{"formula": "SiH2I2 adsorbed on Si-terminated PtSi(011) (axes b < a < c) precovered with 4.4 PF3 per nm²", "case": "1.58 nm² cell", "xc": "optB88-vdW//rev-vdW-DF2", "remark": "the same calculation in rev-vdW-DF2 missed its lab check on clean surfaces; the layer has a lower arrangement that the search missed; the search may have missed a lower arrangement of the layer; it binds differently on the clean surface", "ΔΔE_ads vs. clean surface (positive = weaker binding) [eV]": -0.05}
{"formula": "amorphous In-Ga-Zn oxide (In:Ga:Zn = 10:1:1)", "case": "O atom (bonded to 2 In and 1 Ga; 3.05 Å from the defect) at an O vacancy (charge 0; the missing O was bonded to 2 Ga and 1 Zn; nearest metals Ga at 1.5 Å, Ga at 1.7 Å, Zn at 2.1 Å, Ga at 3.2 Å and In at 3.5 Å)", "xc": "r2SCAN", "remark": "such values missed their lab check; a learned potential made the glass; it may ionize in a larger cell", "electric quadrupole coupling constant C_Q of the O-17 nucleus [MHz]": 3.94, "asymmetry parameter η of the electric field gradient tensor": 0.14}
{"formula": "amorphous As2Se3", "case": "reaction Se-Se + HF → Se-F + H-Se of one molecule with one Se-Se bond, at one 2.33 Å bond picked as typical, with the attacked Se bonded to 1 Se and 1 As, and the leaving Se to 1 Se and 1 As at an angle of 103° to the bond", "xc": "PBE0-D3(BJ) on r2SCAN+rVV10 geometries", "remark": "barely checked against measurements; a learned potential made the glass; probably about 0.2 eV too low, to judge by coupled cluster on molecules; the highest of 2 saddles", "transition-state energy relative to the gas-phase molecule and pristine glass [eV]": 2.18, "energy barrier relative to the most stable pre-reaction complex at the bond [eV]": 2.62}
{"formula": "hafnon (HfSiO₄)", "case": "Al_Si–B_Si complex, charge -1, spin 1/2, about Cs symmetry, nucleus: Si with 4 O at 1.63 to 1.64 Å, 4.15 Å from the atom with the most spin", "xc": "r2SCAN on HSE06 geometries", "Voronoi atomic spin population ρ [electrons]": 0.000}
{"formula": "α-cristobalite SiO2(101) with 4.9 single silanols per nm²", "case": "band of the symmetric C-H stretch of CH3 bonded to C (2 modes per cell) at the reacting site after the step O-SiMe3* + AlMe2(OiPr) → O-AlMe(OiPr)* + SiMe4 (earlier: SiMe3(NMe2) binds at O-H and loses NMe2 as HNMe2), 1.6 nm² cell", "xc": "PBEsol", "remark": "such values missed their lab check in r2SCAN+rVV10; the product may have lower forms", "harmonic vibrational frequency (intensity-weighted average) [1/cm]": 2948}
{"formula": "hexagonal tantalum silicide TaSi₂", "sg": "P6₂22, hexagonal", "case": "freestanding 1.13 nm thick membrane with (101̄1) surface orientation, made, [12̄10] transport at 300 K, 29-atomic-layer slab with two Si-terminated surfaces, each cleaved 0.67 Å above the underlying Si layer, from projections onto atom-centered spheres", "xc": "r2SCAN", "G_layer/G_total (ballistic, layer 19 from the top, Si) [%]": 1.1, "G_layer/G_total (ballistic, layer 20 from the top, Si) [%]": 0.8, "G_layer/G_total (ballistic, layer 21 from the top, Si) [%]": 1.1, "G_layer/G_total (ballistic, layer 22 from the top, Si) [%]": 1.3, "G_layer/G_total (ballistic, layer 23 from the top, Ta) [%]": 8.5, "G_layer/G_total (ballistic, layer 24 from the top, Ta) [%]": 7.0}
{"formula": "amorphous InGaZnO4 with 6.9 OH per nm²", "case": "O atom (in C4H13N2OSn; bonded to H and Sn; donating an H bond to O) of the adsorbed product of the step O-Sn(NMe2)3* + H2O → O-Sn(NMe2)2(OH)* + HNMe2 (earlier: Sn(NMe2)4 binds at O-H and loses NMe2 as HNMe2), coverage 0.86 per nm²", "xc": "HSE06 ΔSCF on r2SCAN+rVV10 geometries", "remark": "not checked against measurements; one small patch, and a learned potential made the glass; the surface is metastable, as it has a lower form; the product may have lower forms", "XPS chemical shift of O 1s vs. O bonded to 2 H in H₂O(g) [eV]": -4.58}
{"formula": "Y,F-codoped polar orthorhombic Hf₀.₅Zr₀.₅O₂ (Pca2₁) with Y on 12.5% of cation sites and F on 6.25% of anion sites", "case": "0 GPa, Hf₁₄Zr₁₄Y₄O₆₀F₄ quasirandom supercell, single configuration", "xc": "r2SCAN", "remark": "not checked against measurements", "unit-cell edge length a [Å]": 5.302, "cell parameter b [Å]": 5.093, "c-axis lattice parameter [Å]": 5.130}